Computed values

crystal	symmetry	functional	remark	highest phonon wavenumber at q = 0 (without LO–TO splitting) [cm-1]
BaSi4O9	C2	PBEsol	without LO-TO splitting	1007
ZrTiSe4	P2/m	HSE06+D3(BJ)	without LO-TO splitting	309